Simulation summary

| Formula | System | Method | Remark | Result |
|---|---|---|---|---|
| MgCp2 adsorbed on bare monoclinic HfO2(001) | coverage 0.95 per nm², intact | RPBE-D3//r2SCAN+rVV10 | not checked against measurements; partly dissociated, with a bond stretched by over 18%; the surface is metastable, as it has a lower form; a bond of the surface opens | adsorption energy (negative if bound) -2.28 eV |
| SiH₃CH₃ adsorbed on Cl-precovered (9.5 nm⁻²) Si-terminated NiSi₂(111) | surface cell area 1.15 nm² | optB88-vdW//rev-vdW-DF2 | the same calculation in rev-vdW-DF2 missed its lab check on clean surfaces; the surface itself rearranges | adsorption energy (negative if bound) -0.33 eV; change in adsorption energy from the clean surface (positive if weaker) 0.01 eV |
| Rh(CH2CHCH2)(CO)2 adsorbed on Al/Rh-terminated RhAl(110) precovered with 7.9 H per nm² | 1.01 nm² cell | optB88-vdW//rev-vdW-DF2 | the same calculation in rev-vdW-DF2 missed its lab check on clean surfaces | adsorption energy (negative if bound) -2.23 eV; change in adsorption energy from the clean surface (positive if weaker) 0.66 eV |
| NH₃ on MeCp-covered Ru(0001) (MeCp coverage 1.9 nm⁻²) | surface cell area 1.59 nm² | RPBE//rev-vdW-DF2 | the same calculation in rev-vdW-DF2 missed its lab check on clean surfaces | adsorption energy (negative if bound) -0.28 eV |
| Zn-precovered Ir(111) slab (15.5 Zn atoms/nm²) with adsorbed Ir(acac)3 | 1.61 nm² cell, acac: acetylacetonate | rev-vdW-DF2 | this method missed its lab check on clean surfaces | adsorption energy (negative if bound) -0.50 eV |
| adsorbed AlI₃ on the Al-terminated (001) surface of θ-CuAl₂ with a hexafluoroacetylacetonate (hfac) precoverage of 2.2 per nm² | 1.83 nm² cell, hfac: hexafluoroacetylacetonate | rev-vdW-DF2 | this method missed its lab check on clean surfaces; the surface itself rearranges; the layer rearranges into a higher form than its reference, and a lower one may exist; an adsorbed state may be short-lived; the layer has a lower arrangement that the search missed; the search may have missed a lower arrangement of the layer | adsorption energy (negative if bound) -0.86 eV |
| EtOH adsorbed on bare Ni(100) | coverage 1.04 per nm², intact | r2SCAN+rVV10 | this method missed its lab check | adsorption energy (negative if bound) -1.15 eV |
| MgCp2 adsorbed on GaN(0001), with OH on three in four of the top Ga atoms and H2O on the rest | associative (non-dissociative) adsorption at 0.95 nm⁻² | rev-vdW-DF2//r2SCAN+rVV10 | not checked against measurements; partly dissociated, with a bond stretched by over 18%; the gap nearly closes, so it's sensitive to the cell and method; the slab has an unscreened polarization field; the surface is metastable, as it has a lower form; a bond of the surface opens | adsorption energy (negative if bound) -0.80 eV |